| Compound | Space group | Functional | Formation enthalpy [eV per atom] |
|---|---|---|---|
| Fe2CoPb | F-43m | revTPSS | 0.32 |
| Ga2Se3S2 | Cm | r2SCAN+D3(BJ) | -0.45 |